DFT results

Formula; Space group; Theory; Remark; Result
hexagonal Cu4(NH3)(CN2)2; P63mc, no. 186; r2SCAN; -; "maximum phonon frequency 3472 1/cm; highest Γ-point LO phonon wavenumber 3466 1/cm; average phonon wavenumber 742 1/cm; Debye temperature from the mean phonon frequency 1424 K; largest frequency gap in the phonon band structure 1122 1/cm; zero-point vibrational energy 138.1 meV per atom"
tetragonal ScCoC2; P4/nmm, no. 129; r2SCAN; -; "maximum phonon frequency 1202 1/cm; average phonon wavenumber 423 1/cm; Debye temperature from the mean phonon frequency 811 K; largest frequency gap in the phonon band structure 503 1/cm; zero-point vibrational energy 78.6 meV per atom; cv at 298 K 0.560 kJ/(kg K)"
ZrCoSn; P-62m; r2SCAN; -; "maximum phonon frequency 280 1/cm; average phonon wavenumber 164 1/cm; Debye temperature from the mean phonon frequency 314 K; largest frequency gap in the phonon band structure 22 1/cm; zero-point vibrational energy 30.5 meV per atom; cv at 298 K 0.263 kJ/(kg K)"
hexagonal Ca6GaN5; P63/mcm, no. 193; r2SCAN; -; "maximum phonon frequency 729 1/cm; highest Γ-point LO phonon wavenumber 716 1/cm; average phonon wavenumber 288 1/cm; Debye temperature from the mean phonon frequency 553 K; largest frequency gap in the phonon band structure 112 1/cm; zero-point vibrational energy 53.6 meV per atom"
triclinic Ni2Co3O8; P-1, no. 2; r²SCAN+U; may be too low, without LO-TO splitting; maximum phonon frequency 710 1/cm
trigonal Ca2Al2Se5; P-3m1, no. 164; r²SCAN+rVV10; -; "maximum phonon frequency 474 1/cm; highest Γ-point LO phonon wavenumber 474 1/cm; average phonon wavenumber 185 1/cm; Debye temperature from the mean phonon frequency 354 K; largest frequency gap in the phonon band structure 76 1/cm; zero-point vibrational energy 34.3 meV per atom"
rhombohedral KPt2Se3; R-3m, no. 166; r²SCAN+rVV10; -; "maximum phonon frequency 232 1/cm; highest Γ-point LO phonon wavenumber 232 1/cm; average phonon wavenumber 148 1/cm; Debye temperature from the mean phonon frequency 284 K; largest frequency gap in the phonon band structure 9 1/cm; zero-point vibrational energy 27.5 meV per atom"
orthorhombic Y2HfS5; Pnma, no. 62; r2SCAN; -; "maximum phonon frequency 367 1/cm; highest Γ-point LO phonon wavenumber 367 1/cm; average phonon wavenumber 206 1/cm; Debye temperature from the mean phonon frequency 396 K; largest frequency gap in the phonon band structure 0 1/cm; zero-point vibrational energy 38.4 meV per atom"
monoclinic CoAl2Si2; C2/m, no. 12; r2SCAN; -; "maximum phonon frequency 439 1/cm; average phonon wavenumber 266 1/cm; Debye temperature from the mean phonon frequency 511 K; largest frequency gap in the phonon band structure 0 1/cm; zero-point vibrational energy 49.5 meV per atom; cv at 298 K 0.637 kJ/(kg K)"
orthorhombic Y2P4O13; C2221, no. 20; r2SCAN; -; "maximum phonon frequency 1345 1/cm; highest Γ-point LO phonon wavenumber 1345 1/cm; average phonon wavenumber 512 1/cm; Debye temperature from the mean phonon frequency 982 K; largest frequency gap in the phonon band structure 136 1/cm; zero-point vibrational energy 95.2 meV per atom"
trigonal Pd2In3; P-3m1, no. 164; r2SCAN; -; "maximum phonon frequency 192 1/cm; average phonon wavenumber 115 1/cm; Debye temperature from the mean phonon frequency 220 K; largest frequency gap in the phonon band structure 0 1/cm; zero-point vibrational energy 21.4 meV per atom; cv at 298 K 0.217 kJ/(kg K)"
triclinic ZnSnP2O7; P-1, no. 2; r2SCAN; -; "maximum phonon frequency 1227 1/cm; highest Γ-point LO phonon wavenumber 1227 1/cm; average phonon wavenumber 464 1/cm; Debye temperature from the mean phonon frequency 890 K; largest frequency gap in the phonon band structure 170 1/cm; zero-point vibrational energy 86.3 meV per atom"
triclinic Sr4Zr4O11; P1, no. 1; r2SCAN; -; "maximum phonon frequency 782 1/cm; highest Γ-point LO phonon wavenumber 782 1/cm; average phonon wavenumber 285 1/cm; Debye temperature from the mean phonon frequency 546 K; largest frequency gap in the phonon band structure 70 1/cm; zero-point vibrational energy 53.0 meV per atom"
tetragonal Hg3BeS4; I-42m, no. 121; r2SCAN; -; "maximum phonon frequency 512 1/cm; highest Γ-point LO phonon wavenumber 512 1/cm; average phonon wavenumber 202 1/cm; Debye temperature from the mean phonon frequency 387 K; largest frequency gap in the phonon band structure 150 1/cm; zero-point vibrational energy 37.6 meV per atom"
cubic TiMnRhGe; F-43m, no. 216; r2SCAN; -; "maximum phonon frequency 353 1/cm; highest Γ-point LO phonon wavenumber 343 1/cm; average phonon wavenumber 218 1/cm; Debye temperature from the mean phonon frequency 418 K; largest frequency gap in the phonon band structure 0 1/cm; zero-point vibrational energy 40.5 meV per atom"
rhombohedral Sr4PdO6; R-3c, no. 167; r2SCAN; -; "maximum phonon frequency 566 1/cm; highest Γ-point LO phonon wavenumber 566 1/cm; average phonon wavenumber 280 1/cm; Debye temperature from the mean phonon frequency 536 K; largest frequency gap in the phonon band structure 14 1/cm; zero-point vibrational energy 52.0 meV per atom"